Q: What does HSE06 with independent particles, at 589 nm give for LiInTi2O6 [Pmc2_1] (wavelength: 589)?
A: The refractive index at 589 nm, if that lies below the direct gap, on HSE06's bands is 2.20 and the birefringence at 589 nm, if that lies below the direct gap, on HSE06's bands is 0.050.

Task: estimate the HSE06 with independent particles, at 589 nm result for double perovskite Sr2AlTaO6 (wavelength: 589).
Answer: refractive index at 589 nm, if that lies below the direct gap, on HSE06's bands 1.98 and birefringence at 589 nm, if that lies below the direct gap, on HSE06's bands 0.000

Q: What does HSE06 with independent particles, at 589 nm give for Ga3B17N18 [Amm2] (wavelength: 589)?
A: The refractive index at 589 nm, if that lies below the direct gap, on HSE06's bands is 1.69 and the birefringence at 589 nm, if that lies below the direct gap, on HSE06's bands is 0.277.